Computed values

At the DFT (r2SCAN) level, ZrTi2PdSi4 (Pm) (+0.8% biaxial strain in the (010) plane) shows a cell volume per atom of 16 Å^3/atom.